DFT results

- 2H-stannic sulfide: optB88-vdW (remark: doubtful: it includes the strain energy of another functional's geometry) formation energy -0.53 eV atom⁻¹; vs lab value: formation enthalpy = -167 kJ/mol (298 K)
- orthorhombic Ba2BiSbO4Cl2 (space group Amm2, no. 38): WC (remark: doubtful) effective mass of electrons 0.74 m_0
- trigonal barium zirconium trisulfide (BaZrS3) (space group P3m1, no. 156): DFT-PBEsol volume 24.8 A^3/atom
- (110) L10 AuAg surface, 10.3 Å film: DFT-PBE average nearest-neighbour interatomic distance 2.885 Å, distance between the top and bottom atomic planes of the slab 8.274 Å, separation of the closest pair of atoms 2.854 Å
- (11-20) rhombohedral ordered Cd0.2Zn0.8Se surface (space group R3m, no. 160), 6.1 Å film: DFT-PBEsol electron affinity χ 3.87 eV
- cubic TiNbCo4 (space group F-43m, no. 216): AM05 electronic DOS in a window of about ±0.4 eV centered on the Fermi energy 1.542 states/eV per atom, spin polarisation in the vicinity of the Fermi level -10.46 %, highest spin moment of any atom 0.422 Bohr magnetons
- CrO2, (100) film, about 9 Å thick: DFT-PBE computed Eg 0.00 eV
- Si2GeSn (space group P3m1): revTPSS electronic DOS in a window of about ±0.4 eV centered on the Fermi energy 0.087 states/eV per atom
- C40 TaSi2 (space group P6222), (0001) surface, 8.7 Å film: DFT-PBE electronic DOS in a window of about ±0.2 eV centered on the Fermi energy 0.755 states/eV per atom
- Hf3ZrSe8 (space group P2/m), sheet, 1 layer: PBE+D3(BJ) computed Eg 0.44 eV
- ZrWC2, film with its surfaces parallel to the (11-20) planes, about 9 Å thick (on the ordered crystal's own axes): DFT-r2SCAN electronic DOS in a window of about ±0.2 eV centered on the Fermi energy 0.472 states/eV per atom
- monoclinic ScIn2Al2GaN6 (space group Cm, no. 8): DFT-PBE relative permittivity εr (electronic contribution, averaged over directions) 6.295, static refractive index n(0) averaged over directions 2.509
- (010) monoclinic ordered Ge0.5Si0.5O2 surface (space group P2_1/c, no. 14), 6.5 Å film: rigid-ion Morse (force field) surface energy per unit area 1.86 J m-2
- rhombohedral BiSbSe3 (space group R3m, no. 160): PBE+D3(BJ) a 4.082 Å, cell length c 28.21 Å, crystallographic density Dx 6.949 g/cm3, average nearest-neighbour interatomic distance 2.862 Å, mean interlayer spacing ⟨d⟩ 9.402 Å
- rhombohedral Mg3ZnN (space group R-3m, no. 166), neutral N_Zn, 40-atom cell, from the pure elements: PET-OMAD-S (machine-learned potential) formation energy E_f -0.38 eV
- galena (PbS) (space group Fm-3m), (001) surface, 14.7 Å film: PW91 computed minimum direct energy gap 0.749 eV; vs lab value: bulk PbS (rocksalt, Fm-3m): smallest direct gap = 0.41 eV (300 K, direct)